Computed values

Calculations on a Hf atom (in HfI2; bonded to 2 I, and to 3 O of the surface) of the adsorbed product of the step O-H* + O-HfI3* → (O)2HfI2* + HI (earlier: HfI4 binds at O-H and loses I as HI) on hydroxylated monoclinic HfO2(-111), with 2.3 terminal OH and 2.3 bridging OH per nm² (coverage 0.76 per nm²) with HSE06 ΔSCF on r²SCAN+rVV10 geometries (remark: not checked against measurements; the product may have lower forms; less sure for a transition metal in a compound) yield a shift in Hf 4f7/2 core ionisation energy relative to hafnium attached to 4 I in HfI4 gas of -2.27 eV.